PBEsol run on zirconium disilicide (ZrSi2) [No. 63], point defect P_Si, Si site, Wyckoff 4c, nearest neighbor Si, d_NN = 2.39 Å (remark: not checked against measurements) finished: formation energy relative to that of P's most stable site (extreme Zr-rich limit, where a native defect costs no energy) = 0.00 eV, formation energy relative to that of P's most stable site (extreme Si-rich limit, where a native defect costs no energy) = 0.03 eV, formation energy relative to that of P's most stable site (chemical potentials midway between their two extremes) = 0.00 eV
r2SCAN run on nickel monosilicide (NiSi) [No. 62], point defect P_Si (remark: not checked against measurements) finished: formation energy relative to that of P's most stable site (extreme Ni-rich limit, where a native defect costs no energy) = 0.00 eV, formation energy relative to that of P's most stable site (extreme Si-rich limit, where a native defect costs no energy) = 0.00 eV, formation energy relative to that of P's most stable site (chemical potentials midway between their two extremes) = 0.00 eV
RPBE run on tungsten silicide (WSi2) [No. 139], off-center P_W (remark: not checked against measurements) finished: formation energy relative to that of P's most stable site (extreme W-rich limit, where a native defect costs no energy) = 7.79 eV, formation energy relative to that of P's most stable site (extreme Si-rich limit, where a native defect costs no energy) = 0.51 eV, formation energy relative to that of P's most stable site (chemical potentials midway between their two extremes) = 4.15 eV
r2SCAN run on cobalt disilicide (CoSi2) [No. 225], point defect P_Si (remark: not checked against measurements) finished: formation energy relative to that of P's most stable site (extreme Co-rich limit, where a native defect costs no energy) = 0.00 eV, formation energy relative to that of P's most stable site (extreme Si-rich limit, where a native defect costs no energy) = 0.39 eV, formation energy relative to that of P's most stable site (chemical potentials midway between their two extremes) = 0.00 eV
PBEsol run on niobium disilicide (NbSi2) [No. 180], point defect P_Si (remark: not checked against measurements) finished: formation energy relative to that of P's most stable site (extreme Nb-rich limit, where a native defect costs no energy) = 0.00 eV, formation energy relative to that of P's most stable site (extreme Si-rich limit, where a native defect costs no energy) = 0.00 eV, formation energy relative to that of P's most stable site (chemical potentials midway between their two extremes) = 0.00 eV
r2SCAN run on elemental rhodium (Rh) [No. 225], point defect P_i (remark: not checked against measurements) finished: formation energy relative to that of P's most stable site = 0.97 eV
r2SCAN run on columbium (Nb) [No. 229], point defect P_i (remark: not checked against measurements) finished: formation energy relative to that of P's most stable site = 0.75 eV
r2SCAN run on copper dialuminide (CuAl2) [No. 140], point defect P_Cu (remark: not checked against measurements) finished: formation energy relative to that of P's most stable site (extreme Cu-rich limit, where a native defect costs no energy) = 1.00 eV, formation energy relative to that of P's most stable site (extreme Al-rich limit, where a native defect costs no energy) = 0.00 eV, formation energy relative to that of P's most stable site (chemical potentials midway between their two extremes) = 0.33 eV
PBEsol run on VSi2 [P6222], P on Si's site (remark: not checked against measurements) finished: formation energy relative to that of P's most stable site (extreme V-rich limit, where a native defect costs no energy) = 0.00 eV, formation energy relative to that of P's most stable site (extreme Si-rich limit, where a native defect costs no energy) = 0.00 eV, formation energy relative to that of P's most stable site (chemical potentials midway between their two extremes) = 0.00 eV
RPBE run on metallic silver (Ag) [No. 225], point defect P_Ag (remark: not checked against measurements) finished: formation energy relative to that of P's most stable site = 0.00 eV
RPBE run on platinum monosilicide (PtSi) [No. 62], point defect P_i (remark: not checked against measurements; the crystal distorts easily, so it may depend on the cell) finished: formation energy relative to that of P's most stable site (extreme Pt-rich limit, where a native defect costs no energy) = 2.81 eV, formation energy relative to that of P's most stable site (extreme Si-rich limit, where a native defect costs no energy) = 2.29 eV, formation energy relative to that of P's most stable site (chemical potentials midway between their two extremes) = 2.52 eV
r2SCAN run on aluminium (Al) [No. 225], point defect P_Al (remark: not checked against measurements) finished: formation energy relative to that of P's most stable site = 0.00 eV
r2SCAN run on wolfram (W) [No. 229], point defect P_i (remark: not checked against measurements; may not be converged with the cell's size) finished: formation energy relative to that of P's most stable site = 4.28 eV
r2SCAN run on trimolybdenum silicide (Mo3Si) [No. 223], point defect P_Mo (remark: not checked against measurements) finished: formation energy relative to that of P's most stable site (extreme Mo-rich limit, where a native defect costs no energy) = 3.31 eV, formation energy relative to that of P's most stable site (extreme Si-rich limit, where a native defect costs no energy) = 0.00 eV, formation energy relative to that of P's most stable site (chemical potentials midway between their two extremes) = 1.36 eV
PBEsol run on nickel monoaluminide (NiAl) [No. 221], point defect P_i (remark: not checked against measurements; may not be converged with the cell's size; may depend on the cell's size) finished: formation energy relative to that of P's most stable site (extreme Ni-rich limit, where a native defect costs no energy) = 4.20 eV, formation energy relative to that of P's most stable site (extreme Al-rich limit, where a native defect costs no energy) = 3.20 eV, formation energy relative to that of P's most stable site (chemical potentials midway between their two extremes) = 3.70 eV
RPBE run on gold (Au) [No. 225], point defect P_Au (remark: not checked against measurements) finished: formation energy relative to that of P's most stable site = 0.00 eV
RPBE run on tantalum disilicide (TaSi2) [No. 180], point defect P_i (remark: not checked against measurements) finished: formation energy relative to that of P's most stable site (extreme Ta-rich limit, where a native defect costs no energy) = 4.98 eV, formation energy relative to that of P's most stable site (extreme Si-rich limit, where a native defect costs no energy) = 3.10 eV, formation energy relative to that of P's most stable site (chemical potentials midway between their two extremes) = 4.04 eV
RPBE run on titanium disilicide (TiSi2) [No. 63], point defect P_i (remark: not checked against measurements; a host atom left its site as it relaxed) finished: formation energy relative to that of P's most stable site (extreme Ti-rich limit, where a native defect costs no energy) = 5.29 eV, formation energy relative to that of P's most stable site (extreme Si-rich limit, where a native defect costs no energy) = 4.19 eV, formation energy relative to that of P's most stable site (chemical potentials midway between their two extremes) = 4.74 eV
PBEsol run on RuAl [Pm-3m], interstitial P (remark: not checked against measurements; a host atom left its site as it relaxed; may not be converged with the cell's size) finished: formation energy relative to that of P's most stable site (extreme Ru-rich limit, where a native defect costs no energy) = 4.79 eV, formation energy relative to that of P's most stable site (extreme Al-rich limit, where a native defect costs no energy) = 3.65 eV, formation energy relative to that of P's most stable site (chemical potentials midway between their two extremes) = 4.22 eV
r2SCAN run on moly disilicide (MoSi2) [No. 139], off-center P_Mo (remark: not checked against measurements) finished: formation energy relative to that of P's most stable site (extreme Mo-rich limit, where a native defect costs no energy) = 9.19 eV, formation energy relative to that of P's most stable site (extreme Si-rich limit, where a native defect costs no energy) = 0.34 eV, formation energy relative to that of P's most stable site (chemical potentials midway between their two extremes) = 4.77 eV